Simulation summary

r2SCAN+rVV10 gives Ba2Bi2O2Te3 (C2/m) a m_h* normal to the bc plane of 0.25 m_e, a m*_h,b of 0.29 m_e and a hole effective mass along the c axis of 1.4 m_e.
r2SCAN meta-GGA gives TlLa2NpO8 (P2/m, monoclinic) a V/N of 14.8 Å^3/atom.